Simulation summary

TiC on 2.1 nm HfO2 and 0.5 nm SiO2, oxygen plane with 3 vacant, contact plane with 4 vacant, second plane with 2 O
functional: our DFT code (r²SCAN)
transistor threshold voltage VTH: 0.172 V
log10 of the gate leakage current density: -3.48 A/cm²
gate effective work function: 4.37 eV

TiN metal gate on 1.8 nm of HfO₂ over 0.7 nm of SiO₂ with 1 zirconium atom(s) in the capping plane and with 3 oxygen-plane and 4 contact-plane sites vacant
functional: our DFT code (PBE)
transistor threshold voltage VTH: -0.232 V
log10 of the gate leakage current density: -1.65 A/cm²
gate effective work function: 3.97 eV
interfacial work of separation: 9.23 J m-2

HKMG stack (HfN gate, 2.1 nm HfO₂ HK, 0.5 nm SiO₂ IL, O plane containing 3 N)
functional: our DFT code (LDA)
transistor threshold voltage VTH: -0.433 V
log10 of the gate leakage current density: -0.876 A/cm²
channel charge density: 21.2 10¹²/cm²
gate effective work function: 3.77 eV
interfacial work of separation: 8.94 J m-2

MoC on 2.5 nm HfO2 and 0.7 nm SiO2, oxygen plane with 3 N, contact plane with 4 Al
functional: VASP (PBE)
transistor threshold voltage VTH: -0.568 V
log10 of the gate leakage current density: -2.58 A/cm²
gate effective work function: 3.65 eV

ZrN electrode on 2.3-nm-thick HfO₂ and 0.7-nm-thick SiO₂ with 2 aluminum atom(s) in the capping plane, 3 oxygen-plane and 4 contact-plane sites unoccupied, and 2 oxygen atom(s) in the second plane
functional: VASP (PBE)
transistor threshold voltage VTH: 0.289 V
channel charge density: 5.65 10¹²/cm²
gate effective work function: 4.50 eV

TaC/HfO₂/SiO₂ (t_HfO₂ = 2.5 nm, t_SiO₂ = 0.5 nm, O plane with 3 N, contact plane with 4 V)
functional: VASP (PBE)
transistor threshold voltage VTH: 0.184 V
log10 of the gate leakage current density: -5.34 A/cm²
gate effective work function: 4.39 eV

NbC on 2.15 nm HfO2 and 0.4 nm SiO2, cap plane with 1 Al, oxygen plane with 3 vacant, contact plane with 4 vacant, second plane with 2 N
functional: our DFT code (PBE)
transistor threshold voltage VTH: 0.487 V
log10 of the gate leakage current density: -4.67 A/cm²
channel charge density: 3.83 10¹²/cm²
gate effective work function: 4.68 eV
interfacial work of separation: 8.17 J m-2

SiO₂(0.7 nm)/HfO₂(2.4 nm)/WC heterostructure whose capping and oxygen planes respectively contain 1 Sc and 3 N atoms
functional: our DFT code (PBE)
transistor threshold voltage VTH: 0.311 V
log10 of the gate leakage current density: -6.71 A/cm²
gate effective work function: 4.52 eV
interfacial work of separation: 6.96 J m-2

NbN gate on 1.8-nm-thick HfO₂ and 1-nm-thick SiO₂ with 1 magnesium atom(s) in the capping plane, 3 nitrogen atom(s) in the oxygen plane and 2 vacant site(s) in the second plane
functional: our DFT code (r²SCAN)
transistor threshold voltage VTH: 0.628 V
log10 of the gate leakage current density: -7.69 A/cm²
gate effective work function: 4.85 eV